Calculated properties

compound  symmetry  case  theory  εs
monoclinic Cs₂Be₂Br₅Cl  Cm  -  PBEsol  5.7
CsLaTeSe  R3m  -  PBEsol  12.9
trigonal HfSn₂O₆  P3̄1m  ε_[0001] = +2.4%, uniaxial  PBEsol  17.9
trigonal CsAgHfF₆  P312  -  PBEsol  7.2